Calculated properties

Compound	Symmetry	System	Theory	Result
Mg2Zn4SSe2Te3	Pm	-	r²SCAN	mean Zn–neighbor distance (4 nearest neighbors) 2.551 angstrom; mean Mg–neighbor distance (4 nearest neighbors) 2.643 angstrom
SnCd4Te5	I4/mmm, No. 139	-	TASK	mean density of states in a window of roughly ±0.2 eV centred on E_F 0.180 states/eV per atom
MgSrO4	C2, No. 5	-	r²SCAN	calculated lowest direct band-gap energy E_dir 4.026 eV
WMg2O5	Cmcm, No. 63	-	SevenNet-0 (machine-learned potential)	average volume per atom 12.6 Å³ per atom
CdTl2F4	I4/mmm, No. 139	-	PET-MAD-S 1.6 (machine-learned potential)	formation energy -2.15 eV/atom
Zn4BeSeTe4	Imm2, No. 44	-1.5% biaxial strain in the (001) plane	PET-OMAD-S+D3(BJ) (machine-learned potential)	average volume per atom 24.3 Å³ per atom
NiCoIr2	C2/m, No. 12	+1.5% uniaxial strain along [100]	MACE-MPA-0 (machine-learned potential)	average volume per atom 13.1 Å³ per atom
ScNbO4 (scandium orthoniobate)	Pnc2, No. 30	-	r²SCAN	minimum optical phonon frequency ω_min at the Γ point (imaginary modes negative) 153.9 cm-1; average lattice thermal conductivity at room temperature 7.721 W m⁻¹ K⁻¹; average lattice thermal conductivity of the isotopically pure crystal at room temperature 7.724 W m⁻¹ K⁻¹